Computed values

formula; space group; case; theory; remark; magnetic moment [μB/atom]; lab value
VTiO4; I-4m2; biaxial ε_∥ = +2%, (110) plane; PBEsol+U; -; 0.17; -
Hf2TiVO8; P2/m; +4.5% shear strain between [001] and [010]; rSCAN; -; 0.08; -
PbFe2SnO6; R3; -; PBE+U; -; 0.00; -
MnV2Si; Fm-3m; using the Mo2MnSi cell parameters; DFT (PBEsol); doubtful; 0.22; -
Mo2FeB2 (molybdenum iron boride); P4/mbm; [100] axis strained uniaxially by -1%; DFT (PBE); -; 0.36; -
Al8Fe4Y; I4/mmm; -; DFT (PBEsol); -; 0.40; -
cubic rubidium hexafluoromanganate(IV); -; biaxial ε_∥ = -0.8%, (111) plane; r2SCAN meta-GGA; -; 0.33; -
Mn3Ru4; R3; at p = 10 GPa; r2SCAN meta-GGA; doubtful; 1.01; -
L12 Ni3Pt; Pm-3m; -; DFT (PBE); -; 0.58; "saturation moment per atom = 0.38 μB (Cu3Au type (L1_2), ordered, annealed, ordered; extrapolated to 0 K)"
MoCrCN; P3m1; biaxial ε_∥ = -1%, (0001) plane; HSE06 hybrid DFT; -; 0.28; -
NiMnTe2; R-3m; -; DFT (PBEsol); -; 0.82; -
RbNaMnO3; Cmcm; -; r2SCAN meta-GGA; -; 0.00; -
CoRu2Mo; P4/mmm; using the NbRu2Co cell parameters; DFT (PBE); -; 0.00; -
Al2Co; P-3m1; -; r2SCAN meta-GGA; -; 0.27; -
NbFeCaSrO6; F-43m; at p = 20 GPa; DFT (PBEsol); -; 0.10; -
Mn2K3Cl7; I4/mmm; -; DFT-LDA; -; 0.83; -
Pd2RhFe; Fm-3m; using the FeCoPd2 cell parameters; rSCAN; -; 0.99; -
MnCdSeTe; R3m; [0001] axis strained uniaxially by +1%; PBE+U; not the ground state; 1.25; -
NbHf2TiO8; Pmmm; biaxial ε_∥ = +1.2%, (100) plane; SCAN; -; 0.03; -
Co3PtSi4; Amm2; biaxial ε_∥ = +1.5%, (010) plane; DFT (PBEsol); -; 0.15; -
orthorhombic bismuth ferrite; -; -; DFT (PBE); -; 0.76; BiFeO3 (perovskite): saturation moment per atom = 0.01 μB (in a saturating field, 5 K, weak ferromagnetism of canted antiferromagnet, epitaxial film, SQUID magnetometry)
HfMn6Sn6; P6/mmm; +1.5% biaxial strain in the (0001) plane; LAK; -; 1.53; -
HfCo5NiGe6; Cmm2; at 10 GPa; vdW-DF-cx; -; 0.00; -
Ni9GdGe2; I4_1/amd; -; PBE+U; -; 0.58; -
Mn2Co2N; Cmmm; -; DFT (PBE); -; 1.35; -
CoFe3Sb8O16; C222; -; PBE+U; -; 0.04; -
VSiC2; P3m1; using the MoSiC2 cell parameters; PW91; -; 0.07; -
MnZnTe2; Cm; using the CdMnTe2 cell parameters; HSE06 hybrid DFT; -; 0.00; -
FeVP2S6; C2; at p = 2 GPa; rVV10; -; 0.10; -
VCuSSe; Pmm2; biaxial ε_∥ = -1%, (001) plane; DFT-LDA; -; 0.50; -
V2NiNaO7; P2/c; -; PBE+U; -; 0.09; -
BiCo2Ba5O10; Cm; -; PBE+U; -; 0.39; -